First-principles data

HSE predicts that the C–S complex (C_Ge–S_Ge) in Ge (at the measured lattice, charge +1, spin 1/2, about C3v symmetry, nucleus: Ge with 4 Ge at 2.45 Å, 7.49 Å from the atom with the most spin, mean of 3 alike) (remark: the isotropic part lacks core polarization) has a principal ⁷³Ge hyperfine value (smallest in size) of -0.99 MHz, a principal ⁷³Ge hyperfine value (middle in size) of -1.08 MHz and a principal ⁷³Ge hyperfine value (largest in size) of -2.11 MHz.